Calculated properties

Compound  Symmetry  Case  Functional  Remark  Result
non-crystalline In-Ga oxide of metal composition In:Ga = 1:1  -  In atom (with a share of the trapped electrons; neighbours O at 2.20, 2.27, 2.37 and 2.40 Å; nearest metal Ga at 3.19 Å; 1.95 Å from the defect) at an O vacancy (charge 0; the missing O was bonded to 2 In and 2 Ga; nearest metals In at 2.0 Å, Ga at 2.0 Å, Ga at 2.4 Å, In at 2.9 Å and In at 3.4 Å)  HSE06 ΔSCF on r2SCAN geometries  not checked against measurements; a learned potential made the glass  In 3d XPS binding energy shift vs. the mean over In atoms in the defect-free film -0.62 eV
bare (100) face of TiN  -  Si atom (in Br3Si; bonded to 3 Br, and to Ti of the surface) of reacted SiBr4 (split into Br3Si (on Ti) and Br (on Ti)), surface concentration Γ = 0.86 nm⁻²  RPBE ΔSCF on r2SCAN+rVV10 geometries  its lab check passed, but had no case like this; other products may be lower  Si 2p3/2 binding energy (referenced to the Fermi level, calibrated to one measured line) 101.52 eV
gaseous B(OEt)  -  name: ethoxoboron  binary-encounter-Bethe (BEB) theory on G0W0 levels//ωB97X-D3(BJ)  not checked against measurements  total electron ionization cross section at 70 eV 8.93 Å²; total electron ionization cross section at 100 eV 8.77 Å²; total electron ionization cross section at 200 eV 7.05 Å²; total electron ionization cross section at 500 eV 4.19 Å²; total electron ionization cross section at 1000 eV 2.55 Å²
SiCl2I on Co/Si-terminated CoSi2(110)  -  -  rev-vdW-DF2  some starts fell apart, so it may be short-lived  shortest interfacial Si–Co bond, adsorbate Si to surface Co 2.22 Å; shortest interfacial I–Co bond, adsorbate I to surface Co 2.63 Å; max. Cl-Si bond length (adsorbate) 2.09 Å; r(Si–I) within the adsorbate 2.75 Å
cyclo[CCHCHCH(O)CHCH]* on Ir(100)  -  -  RPBE//rev-vdW-DF2  the same calculation in rev-vdW-DF2 missed its lab check  energy of formation from H2O(g), CH4(g) and H2(g) 8.00 eV
subsurface interstitial O under the Ru(10-10) surface  -  the most weakly bound atom of an adsorbed layer of 4.3 O atoms/nm² (3 per cell), with the others left on the surface, most stable site up to 2.15 Å deep  r2SCAN+rVV10 on rescaled rev-vdW-DF2 geometries  the same calculation in rev-vdW-DF2 missed its lab check on pure metals  ΔE vs. O(ads) 3.37 eV
θ-Al2O3  C2/m, no. 12  N_O–N_O, global-minimum configuration found for each charge state  HSE06  not checked against measurements  relaxation volume (charge state +2, electron reservoir at the VBM) 6.9 Å^3; relaxation volume of the defect with charge +2, electron chemical potential at the CBM 21.4 Å^3; ∂E^f/∂ε_biax, (001) plane, tensile ε > 0, q = +2, E_F = VBM -75 meV/%; strain derivative of the defect formation energy under uniaxial tension along [100], charge state +2, Fermi level at the VBM 61 meV/%
Al replacing Si at a (101) twin boundary in NiSi (MnP-type)  -  0.99 at/nm² of solute  LAK + Landauer transport  the same calculation in r2SCAN missed its lab check on pure metals' clean boundaries; a lower structure may exist; may not be converged  RA_doped − RA_clean 0.21 fΩ m²; resistance-area product 1.97 fΩ m²; average electron reflection coefficient 54.9 %; areal Landauer conductance 0.2791 ×10¹⁵ S/m²